Compound & Space group & System & Theory & Shortest Sn-Sn distance (among the unstrained crystal's neighbours, at the highest stress) [Å] & Longest Sn-Sn distance (among the unstrained crystal's neighbours, at the highest stress) [Å] \\
\hline
tin (Sn) & I4$_{1}$/amd & β-Sn-type lattice, uniaxial tension in the [110] direction, transverse and shear stresses relaxed & r²SCAN & 3.11 & 3.17 \\